Compound & Space group & Case & Theory & Result & lab value \\
\hline
Ga4AlBN6 & R3, No. 146 & uniaxially strained by +2% along [0001], zero transverse strain & TASK & computed minimum direct band gap 3.712 eV & - \\
FeRu3Ga12 & Amm2, No. 38 & +2.4% isotropic strain within the (001) plane & LAK & computed minimum direct band gap 0.846 eV & - \\
MgBeZn2S4 & P3m1, No. 156 & - & HISS+SOC & computed minimum direct band gap 4.507 eV & - \\
Zn4InGaO7 & P63/mmc, No. 194 & -2.4% isotropic strain within the (0001) plane & HSE & computed minimum direct band gap 2.773 eV & - \\
Cs2Mg2PAs & P4mm, No. 99 & - & r²SCAN & computed minimum direct band gap 1.642 eV & - \\
Cu2In2SeSTe2 & C2, No. 5 & - & HSE & computed minimum direct band gap 0.891 eV; hole eff. mass (directional harmonic avg.) 0.275 m_0 & - \\
KAgGeCl6 & F-43m & - & mTASK & computed minimum direct band gap 3.546 eV & - \\
YHBrI & P63mc, No. 186 & -1% axial strain in the [0001] direction & HSE06+D3 & computed minimum direct band gap 4.296 eV; strain-induced change in total energy 0.200 meV/atom; uniaxial stress (tension positive) -0.190 GPa & - \\
SiC & P42/mnm, No. 136 & - & WC & computed minimum direct band gap 2.740 eV & SiC (cubic, F-43m): smallest direct gap 6.0 eV (300 K) \\
SbOF & Pna21, No. 33 & - & evGW0@PBEsol & computed minimum direct band gap 5.781 eV & - \\
Mg2C3 & C2/m & +3% biaxial strain in the (100) plane, other dimensions held & HISS & computed minimum direct band gap 3.103 eV; strain-induced change in total energy 13.87 meV/atom; average in-plane stress (σxx + σyy)/2 (tensile > 0) 6.421 GPa & - \\
Al4SnSiTe2 & I-4, No. 82 & lattice parameters set to Al4SnSiSe2 values & LDA & computed minimum direct band gap 0.720 eV & - \\
Rb2LiScF6 & Fm-3m, No. 225 & - & M08-HX & computed minimum direct band gap 12.61 eV & - \\
Sr2AsCl & R-3m, No. 166 & +1% isotropic strain within the (0001) plane & HSE & computed minimum direct band gap 2.061 eV & - \\
MgCu2SiSe4 & Pmn21 & +4.5% shear strain between [010] and [100] & vdW-DF3-opt1 & computed minimum direct band gap 0.788 eV & - \\
Ba2HFCl2 & P-4m2, No. 115 & - & DD-r2SCANH & computed minimum direct band gap 6.541 eV & - \\